Simulation summary

According to ωB97X-D3(BJ), gaseous Si(OSiH3) (name: (siloxo)silicon) has a Hirshfeld charge on the central silicon of 0.17 e, a Hirshfeld charge on the siloxo ligand of -0.17 e, a Hirshfeld spin population on the central Si atom of 0.89 and a Hirshfeld spin population on the siloxo ligand of 0.11. According to ωB97M-V//ωB97X-D3(BJ), the gas-phase dissociation Rh(EtCp)(C2H4)2⁺ → Rh(C2H4)2 + EtCp⁺ (remark: not checked against measurements; a ground state's spin is unsure) has a dissociation energy at 0 K of 4.64 eV. At the LAK on r²SCAN geometries level, a Ga atom (bonded to 4 O at 1.78 to 1.88 Å) in amorphous Ga-Zn mixed oxide with a molar Ga-to-Zn ratio of 2:1 (non-defective cell, melt-quench realization 1) (remark: such values missed their lab check; a learned potential made the glass) shows a ⁷¹Ga quadrupolar coupling constant C_Q of -18.4 MHz. At the LAK on r²SCAN geometries level, an O atom (bonded to 1 In, 1 Ga and 1 Zn; to 2 In, 1 Ga and 1 Zn without the defect; 2.41 Å from the defect) at an O vacancy (charge +2; the missing O was bonded to 2 In and 1 Ga; nearest metals In at 2.2 Å, Ga at 2.5 Å, In at 2.5 Å, Zn at 3.4 Å and In at 3.9 Å) in amorphous In-Ga-Zn oxide (In:Ga:Zn = 1:1:2) (remark: such values missed their lab check; a learned potential made the glass; includes a lasting rearrangement of the glass) shows a ¹⁷O quadrupolar coupling constant C_Q of 4.37 MHz. At the RPBE//rev-vdW-DF2 level, an adlayer of atomic C on Si-terminated NbSi2(10-12) (1.53 nm² cell) (remark: not checked against measurements; the surface itself rearranges; at best metastable in rev-vdW-DF2; lies above a mixture of thinner and denser layers in rev-vdW-DF2) shows an average formation energy per adsorbed species at 7.8 per square nanometre, relative to CH4 and H2 in the gas phase of 2.55 eV, an average formation energy per adsorbed species at 9.1 per square nanometre, relative to CH4 and H2 in the gas phase of 2.64 eV and an average formation energy per adsorbed species at 9.8 per square nanometre, relative to CH4 and H2 in the gas phase of 2.66 eV. At the LAK on r²SCAN geometries level, crystalline Si3Ge (P-4m2) with 2.5×10²⁰ cm⁻³ of Sn impurities at 2.08% Ge-site occupancy (neutral dopants arranged periodically in an ordered alloy, fixed undoped r2SCAN cell, without spin-orbit interaction) (remark: not checked against measurements) shows an energy of the conduction valley at 0.33 of the way from Γ to Z relative to the band edge (undoped host) of 0.156 eV and a change on doping in the energy of the conduction valley at 0.33 of the way from Γ to Z relative to the band edge of 0.000 eV. At the r²SCAN+rVV10//rev-vdW-DF2 level, the molybdenum film growth reaction MoF6(g) + 6 Zn(C2H5)2(g) → Mo(s) + 6 Zn(C2H5)F(g) + 6 C2H4(g) + 3 H2(g) (remark: this method missed its lab check, putting depositions too far uphill) shows a ΔE_rxn (electronic) of 4.52 eV, a thermodynamic driving force as ΔG of reaction at 200 °C, each gas at 1 bar of -1.71 eV, a thermodynamic driving force as ΔG of reaction at 300 °C, each gas at 1 bar of -2.82 eV and a thermodynamic driving force as ΔG of reaction at 400 °C, each gas at 1 bar of -3.92 eV. At the r²SCAN+rVV10//rev-vdW-DF2 level, the Al(CH2CHCH2)I2 adsorbate on the Al/Rh-terminated RhAl(110) facet (remark: the same calculation in rev-vdW-DF2 missed its lab check; some starts fell apart, so it may be short-lived) shows an adsorption energy ΔE_ads (exothermic negative) of -3.86 eV and a formation energy (reference phases: Al(s), CH4(g), HI(g), H2(g)) of -2.12 eV. At the r²SCAN + a Boltzmann size-effect model level, Li2AgAl in No. 216 ((001)-oriented single crystal, current direction [110], completely diffuse boundary scattering at the surfaces) (remark: not checked against measurements; its bulk resistivity comes from a calculation that missed its lab check) shows a resistivity at 295 K for a film thickness of 5 nm of 15.1 μΩ cm, a resistivity at 295 K for a film thickness of 10 nm of 11.1 μΩ cm and a resistivity at 295 K for a film thickness of 20 nm of 8.84 μΩ cm. According to r²SCAN ΔSCF on r²SCAN+rVV10 geometries, a C atom (in C2H5Zn; bonded to 3 H and C) of the adsorbed product of the step O-H* + ZnEt2 → O-ZnEt* + C2H6 on hydroxylated anatase TiO2(001), with 4.7 terminal OH per nm² (coverage 0.78 per nm²) (remark: not checked against measurements; the real surface's full reconstruction is left out; the product may have lower forms) has a core-level C 1s binding-energy shift (relative to C bonded to 3 H and C in gaseous ZnEt2) of -0.77 eV, an initial-state part of the C 1s shift (relative to C bonded to 3 H and C in gaseous ZnEt2) of 0.14 eV and a final-state (screening) part of the C 1s shift (relative to C bonded to 3 H and C in gaseous ZnEt2) of -0.91 eV. At the r²SCAN-D4/SMD//B3LYP-D4 with no outer waters level, the aqueous conversion of [Cu(C2H2N3)(H2O)4]⁺ (square pyramidal, doublet, ligand bound by 1 ring N) to [Cu(C2H2N3)(H2O)3]⁺ (square planar, doublet, ligand bound by 1 ring N) (balanced by liquid water; ligand, in any protonation state: 1,2,3-triazole) (remark: not checked against measurements) shows a ΔG° at 25 °C of 11.7 kJ mol⁻¹. According to optB88-vdW//r²SCAN+rVV10, the reaction [C4H9S]* + Mo(cht)(CO)3 → [C4H9S]Mo(cht)(CO)2* + CO (Mo(cht)(CO)3 = tricarbonyl(cycloheptatriene)molybdenum) at a full inhibitor layer of butanethiol (bound by BuSH → C4H9S* + ½ H2; 5.6 per nm²), less one molecule per cell, on TiN(100) (clean surface) (lateral cell area: 1.78 nm²) (remark: not checked against measurements; a higher saddle may lie on the way; from a constrained structure, not a true saddle; the reference layer relaxed to a lower form; the true top may be higher) has a transition-state level, with the zero of energy at the separated reactants of 2.36 eV and a ΔE‡ (from the adsorbed state) of 3.09 eV. According to RPBE on rescaled r²SCAN geometries, a free-standing 0.95 nm thick (111) film of Au in Fm-3m (4 atomic layers, 300 K, current along [1-21]) (remark: not checked against measurements) has a width-normalized ballistic conductance at ΔEF = -0.2 eV of 10.2 G₀/nm, a width-normalized ballistic conductance at ΔEF = -0.1 eV of 10.3 G₀/nm, a width-normalized ballistic conductance at ΔEF = +0.1 eV of 10.8 G₀/nm and a width-normalized ballistic conductance at ΔEF = +0.2 eV of 10.8 G₀/nm. At the r²SCAN+rVV10 level, MeOH adsorbed on bare θ-TaN(0001), ending in Ta (molecularly adsorbed at 1.12 per nm²) (remark: this method missed its lab check; the surface is metastable, as it has a lower form; at best metastable, as a reacted form is lower in r2SCAN+rVV10) shows an adsorbate binding energy Eb (more negative = stronger binding) of -1.12 eV. At the r²SCAN on r²SCAN+rVV10 geometries level, a Cl atom (bonded to Mo; Cl-Mo 2.24 Å) of intact adsorbed MoOCl4 on dehydrated amorphous SiO2 with strained, exposed Si sites and 1.4 free OH/nm² (adsorbate coverage of 0.69 per nm²) (remark: one small patch, and a learned potential made the glass; the surface is metastable, as it has a lower form; at best metastable, as a reacted form is lower; less sure, as electrons probably drifted into a level that the hole pulls down) shows a Bader atomic charge q(Cl) in the core-hole final state, hole charge counted of 0.14 e and a change in adsorbate Bader electron population from the ground state to the core-hole state (overestimates electron transfer) of 0.19. At the HSE06 (partly with r²SCAN force constants) + T-matrix and Boltzmann transport level, an As_O center in MgO in No. 225 (charge 0, 1 unpaired e⁻, defect conc. 1E20/cm³) (remark: the same calculation in r2SCAN missed its lab check; leaves out scattering by the defect's spin or reorientation) shows a ⟨τph-def⁻¹⟩ at 2 THz of 2.8 ns⁻¹, a ⟨τph-def⁻¹⟩ at 3 THz of 20 ns⁻¹, a ⟨τph-def⁻¹⟩ at 4 THz of 130 ns⁻¹, a ⟨τph-def⁻¹⟩ at 6 THz of 330 ns⁻¹, a ⟨τph-def⁻¹⟩ at 8 THz of 200 ns⁻¹ and a ⟨τph-def⁻¹⟩ at 12 THz of 280 ns⁻¹.